DFT results

*H₂O + *F → *HF + *OH on Rh(111) / rev-vdW-DF2 / O-H distance in the transition state (breaking bond) 2.06 Å / H-F distance in the transition state (forming bond) 0.95 Å / magnitude of the transition state's imaginary frequency (rigid slab) 277 cm-1 / net Bader charge on the adsorbate in the transition state -0.54 e / zero-point correction to the forward barrier -0.07 eV